{"formula": "fluorite europium(II) fluoride", "xc": "PBE+D3", "B_0 [GPa]": 69, "experimental value": "bulk modulus = 64.4 GPa (fluorite, single crystal, 300 K, adiabatic, from single-crystal constants, ultrasonic pulse)"}